compound; space group; case; method; remark; defect formation enthalpy ΔHf [eV]
In5AsSb4; Cm; neutral vacant Sb site (Va_Sb) (site 2 of 4), 30 atoms per supercell, pure elements as reference; HSE06; doubtful: it includes the strain energy of another functional's geometry; 2.8
Zr2Ti2CrN5; I4/mmm; neutral Zr vacancy, 50-atom cell, from the pure elements; r2SCAN; -; 3.4
GeSi4C4Sn; I-4; neutral vacant Si site (Va_Si), 40 atoms per supercell, pure elements as reference; r²SCAN+rVV10; -; 3.9
Au5Ag4Zn4; P-1; neutral Au self-interstitial (Au_i), 26 atoms per supercell, pure elements as reference; PBEsol; doubtful: the cell, or its vacuum, may be too small for this result; 1.1
Ti3Co5; Pbam; neutral H at an interstitial site (H_i), Ti-rich case, periodic cell with 32 atoms; r²SCAN+rVV10; doubtful: it includes the strain energy of another functional's geometry; -0.1
Na2Nb2Se3S; P3m1; neutral vacant S site (Va_S), 32 atoms per supercell, pure elements as reference; HSE06; -; 4.4
Li4Sr3Si2N6; C2/m; neutral vacant Si site (Va_Si), 45 atoms per supercell, pure elements as reference; PET-OMat-S (machine-learned potential); -; 9.0
Zr4AlC3; P6_3/mmc; neutral antisite C on the Al sublattice (C_Al), 48 atoms per supercell, pure elements as reference; HSE06; doubtful: it includes the strain energy of another functional's geometry; 3.1
Mg2Zn2STe3; Pm; neutral vacant Te site (Va_Te) (site 2 of 3), 32 atoms per supercell, pure elements as reference; PBEsol+D3(BJ); doubtful: it includes the strain energy of another functional's geometry; 3.4
Hf3TiO8; P-43m; neutral O self-interstitial (O_i), 24 atoms per supercell, pure elements as reference; r2SCAN; doubtful: two programs disagree under PBEsol; 2.3
Ca2Ni3P4; P-4m2; neutral vacant Ni site (Va_Ni) (site 3 of 3), 36 atoms per supercell, pure elements as reference; MACE-MPA-0 (machine-learned potential); -; 1.4
PbCdSTe; Pmm2; neutral antisite Cd on the Te sublattice (Cd_Te) (next to 2 Cd and 4 Pb), 32 atoms per supercell, pure elements as reference; MS1; doubtful: it includes the strain energy of another functional's geometry; 1.2